Computed values

Compound & Symmetry & Method & Remark & Enthalpy of formation [eV per atom] \\
\hline
ordered GaP$_{0.25}$Sb$_{0.75}$ & #8 & GGA-PBEsol & - & -0.13 \\
Ir5Ni & P-6m2 & PET-OMat-S (machine-learned potential) & - & 0.07 \\
Ga$_8$S$_3$Se$_3$Te$_2$ & #8 & rev-vdW-DF2 & - & -0.54 \\
HfSSe & #156 & PBE+D3(BJ) & - & -1.52 \\
Li$_2$MgS$_4$Si & #31 & PET-OMat-S (machine-learned potential) & - & -1.18 \\
Al$_5$Mo$_3$Ru$_3$ & #8 & GGA-PBEsol & - & -0.19 \\
CaCdI$_4$ & #12 & LDA & doubtful: it includes the strain energy of another functional's geometry & -1.42 \\
KBiHf2O6 & I-42m & MACE-MPA-0 (machine-learned potential) & - & -2.81 \\
AgAlNa$_4$Sn$_2$ & #12 & r²SCAN & doubtful: it includes the strain energy of another functional's geometry & -0.19 \\
CsSn4As3 & P4/mmm & GGA-PBEsol & - & -0.10 \\
molybdenum monophosphide & #129 & GGA-PBEsol & - & -0.60 \\
PdTeSe & P3m1 & MACE-MPA-0 (machine-learned potential) & doubtful: it includes the strain energy of another functional's geometry & -0.32 \\
WNi & R-3m & LDA & - & 0.25 \\
CMoNTa & #25 & GGA-PBE & - & -0.59 \\
PbSSeZn & #25 & rSCAN & doubtful: it includes the strain energy of another functional's geometry & -0.55 \\
Mo2Ti3N5 & I4/mmm & LAK & doubtful: it includes the strain energy of another functional's geometry & -1.15 \\